Calculations on ScZr3Ge2 (P-4m2) with AM05 yield a DOS within ~0.2 eV of EF of 0.813 states/eV per atom.

With LDA, we obtain for MoNiRu (P-6m2) (on the lattice of MoNiCu) a DOS within ~0.2 eV of EF of 1.411 states/eV per atom, a mean magnitude of the group velocity on the Fermi surface of 3.073 10⁵ m/s and a highest spin moment of any atom of 0.000 μB.